First-principles data

Calculations on tetragonal AgCu3Ca4Te4F4 [No. 121] with LAK (remark: doubtful) yield a reciprocal of the direction-averaged inverse hole effective mass of 0.573 m_e.
Calculations on orthorhombic TaBaNO2 [No. 74] with SCAN yield a reciprocal of the direction-averaged inverse hole effective mass of 0.329 m_e.
With TM, we obtain for orthorhombic In12Os3Fe [No. 38] (remark: doubtful: the gap is so narrow that the bands may be inverted) a reciprocal of the direction-averaged inverse hole effective mass of 0.684 m_e.
Calculations on ilmenite-type ZnGeO3 [No. 148] with HSE yield a reciprocal of the direction-averaged inverse hole effective mass of 1.990 m_e.
Calculations on LaY2Sc3O9 [Cm] with mBJ (remark: doubtful) yield a reciprocal of the direction-averaged inverse hole effective mass of 9.335 m_e.
With rev-vdW-DF2, we obtain for monoclinic PtSn2S6 [No. 12] a reciprocal of the direction-averaged inverse hole effective mass of 0.534 m_e.
With mTASK, we obtain for β-NaS a reciprocal of the direction-averaged inverse hole effective mass of 1.341 m_e.
Calculations on triclinic Zr3Y4O12 [No. 2] with r²SCAN yield a reciprocal of the direction-averaged inverse hole effective mass of 1.972 m_e.
With HSE, we obtain for monoclinic ordered Al2Se0.5S1.5Te [No. 8] a reciprocal of the direction-averaged inverse hole effective mass of 1.712 m_e and an enthalpy of mixing ΔH_mix from the I41md end members Al2Se2Te and Al2S2Te of 1.145 meV per atom.
Calculations on cubic VNbRbCsN4 [No. 216] with r²SCAN (remark: doubtful) yield a reciprocal of the direction-averaged inverse hole effective mass of 0.397 m_e.
With DFT-LDA, we obtain for monoclinic Ga2InTeSe2 [No. 8] a reciprocal of the direction-averaged inverse hole effective mass of 0.142 m_e.
With r²SCAN, we obtain for InAl3P2Sb2 [P3m1] a reciprocal of the direction-averaged inverse hole effective mass of 0.274 m_e.
Calculations on orthorhombic WMnGa2O8 [No. 65] with EV93 (remark: doubtful) yield a reciprocal of the direction-averaged inverse hole effective mass of 2.674 m_e.
With r²SCAN, we obtain for triclinic ordered Cd0.2Mg0.2Zn0.6O [No. 1] a reciprocal of the direction-averaged inverse hole effective mass of 0.734 m_e, a median energy of optical transitions of 7.758 eV and an enthalpy of mixing ΔH_mix from the I-4 end members CdZn4O5 and CdMg4O5 of -3.288 meV per atom.
With rMS-RPBEl, we obtain for monoclinic ordered LiBSe1.5S0.5 [No. 5] a reciprocal of the direction-averaged inverse hole effective mass of 0.438 m_e and an enthalpy of mixing ΔH_mix from the I-42d end members LiBSe2 and LiBS2 of 2.529 meV per atom.
With MVS, we obtain for ScAl3As4S16 [I-4] a reciprocal of the direction-averaged inverse hole effective mass of 1.829 m_e.
With HISS, we obtain for a nanosheet of monoclinic TaOI2 [No. 12] (2 layers) (remark: doubtful) a reciprocal of the direction-averaged inverse hole effective mass of 0.977 m_e.
With DFT-LDA, we obtain for monoclinic Ga2LaAg3O6 [No. 12] (remark: doubtful) a reciprocal of the direction-averaged inverse hole effective mass of 1.600 m_e.
Calculations on tetragonal In2GeS [No. 122] with TASK yield a reciprocal of the direction-averaged inverse hole effective mass of 0.199 m_e.
Calculations on monoclinic Te3SeO8 [No. 5] with r²SCAN (remark: doubtful) yield a reciprocal of the direction-averaged inverse hole effective mass of 2.387 m_e.
With N12, we obtain for tetragonal Hg2ZnSnS4 [No. 111] a reciprocal of the direction-averaged inverse hole effective mass of 0.732 m_e.
With TPSS, we obtain for rhombohedral RhIn3Na4Se8 [No. 166] (remark: doubtful) a reciprocal of the direction-averaged inverse hole effective mass of 0.984 m_e.
Calculations on orthorhombic PbMg2Se2Te [No. 36] with GLLB-SC yield a reciprocal of the direction-averaged inverse hole effective mass of 1.357 m_e.
With HSE, we obtain for trigonal ordered Sn0.75Si0.25O2 [No. 156] a reciprocal of the direction-averaged inverse hole effective mass of 2.948 m_e.
With HISS, we obtain for monoclinic Pd2Ca2TeSeO12 [No. 5] a reciprocal of the direction-averaged inverse hole effective mass of 3.022 m_e and an enthalpy of mixing ΔH_mix from the P312 end members CaPdSeO6 and CaPdTeO6 of 3.057 meV per atom.
With GGA-PBEsol, we obtain for monoclinic AlScMg3SiO8 [No. 8] (remark: doubtful) a reciprocal of the direction-averaged inverse hole effective mass of 2.406 m_e.
With r²SCAN, we obtain for YSeF [P4/nmm] a reciprocal of the direction-averaged inverse hole effective mass of 0.458 m_e.
With r²SCAN, we obtain for Mg2Zn4Se4TeS [Cm] a reciprocal of the direction-averaged inverse hole effective mass of 0.419 m_e, a median energy of optical transitions of 5.977 eV and an enthalpy of mixing ΔH_mix from the Imm2 end members MgZn2Se2Te and MgZn2Se2S of 9.574 meV per atom.
With BEEF-vdW, we obtain for monoclinic LuHOSe [No. 11] (remark: doubtful) a reciprocal of the direction-averaged inverse hole effective mass of 0.774 m_e.
With r2SCAN+rVV10, we obtain for monoclinic Ge2BiSb3Te8 [No. 8] a reciprocal of the direction-averaged inverse hole effective mass of 0.275 m_e.
Calculations on triclinic InSb3S2Te4 [No. 1] with optB86b-vdW (remark: doubtful: the gap is so narrow that the bands may be inverted) yield a reciprocal of the direction-averaged inverse hole effective mass of 0.277 m_e.
With GGA-PBEsol, we obtain for hexagonal ordered Ba0.5Ca0.5P [No. 187] (remark: doubtful: the gap is so narrow that the bands may be inverted) a reciprocal of the direction-averaged inverse hole effective mass of 0.675 m_e.